HfNi3 (P63/mmc), Ta at the Hf position, on 1 of 6 sublattice sites
functional: DFT-PBE
lattice constant a: 5.247 Å
lattice constant c: 4.302 Å
mean distance from the doped site to its 12 nearest neighbours: 2.620 Å
change in volume per atom: -0.816 %

ordered W0.75Mo0.25S1.25Se0.75 (Cm), As at the Se position (site 1 of 3), on 1 of 6 sublattice sites
functional: DFT (LDA)
remark: doubtful: it includes the strain energy of another functional's geometry
substitution energy: 1.4 eV

ordered Mg0.25Zn0.75O (Cm), (010) face, 8.1 Å thick film
functional: DFT-PBEsol
surface energy: 1.2 J/m²

BaBiO2Br (I4mm)
functional: MACE-MPA-0+D3(BJ) (machine-learned potential)
volume: 23 Å³ per atom

Ca3BN3 (P4/mmm), (110) face, 10.1 Å thick film
functional: revPBE
ionization potential: 2.3 eV

chalcopyrite CuGaSe2, (110) face, 7.9 Å thick film
functional: MS2
theoretical band gap: 1.3 eV
observed: bulk CuGaSe2 (chalcopyrite, I-42d): band gap 1.68 eV (300 K)

In2PSb (R-3m), (11-20) surface, 4.0 Å film
functional: DFT-PBEsol
remark: doubtful: it includes the strain energy of another functional's geometry
surface energy: 0.5 J/m²

CoNi2Al3 (P-3m1), (10-10) face, 10.5 Å thick film
functional: DFT-r2SCAN
work function: 4.5 eV

ordered Mg0.5Cd0.5S (R3m), (11-20) face, 6.1 Å thick film
functional: HSE06@PBE
theoretical smallest direct gap: 3.364 eV

NbSnS2 (P63/mmc)
functional: DFT-r2SCAN
lattice constant a: 3.340 Å
lattice constant c: 17.41 Å
observed: a = 3.324, c = 17.37 Å (hexagonal, Sn-intercalated NbS2)

ordered InP0.5As0.5 (I-42d), (110) face, 8.4 Å thick film
functional: DFT-PBE
electron affinity: 4.0 eV

HfSn2GeO8 (P2/m)
functional: DFT-PBEsol
mean distance from Sn to its 6 nearest neighbours: 2.064 Å
mean distance from Ge to its 6 nearest neighbours: 1.941 Å